Compound & Space group & System & Theory & Remark & Result \\
\hline
TiPt2Ag & I4/mmm & - & PET-OMat-S (machine-learned potential) & - & lowest ω$_{opt}$(Γ) (< 0 if imaginary) 112.4 cm-1 \\
tetragonal ordered ZnS$_{0.5}$Se$_{0.5}$ & P$\bar{4}$m2 & +0.8% isotropic strain within the (001) plane & PET-OMAD-S (machine-learned potential) & - & volume 20.9 Å3/atom \\
Hf4CN3 & Pmmm & - & PET-OMat-S (machine-learned potential) & - & incompressibility 251 GPa \\
AuZn2Ge & P63/mmc & - & r2SCAN+rVV10 & - & DOS near E$_{F}$ (about ±0.2 eV) 0.375 states/eV per atom \\
orthorhombic ordered HgS$_{0.25}$Se$_{0.75}$ & Pmmm & - & HSE06 & without LO-TO splitting & ω$_{max}$(Γ) 181 cm-1 \\
rhombohedral ZnAl intermetallic & R$\bar{3}$m & - & WC & doubtful & average Fermi velocity 11.50 10⁵ m/s \\
rhombohedral cesium rubidium gold antimonide CsRb$_{2}$Au$_{3}$Sb$_{2}$ & R$\bar{3}$m & - & MS0 & - & volume 35.3 Å3/atom \\
Bi2WO6 & Aea2 & -2.25% uniaxial strain along [010] & r2SCAN & - & strain energy 1.896 meV per atom; longitudinal stress in uniaxial tension (+) or compression (−) -1.916 GPa \\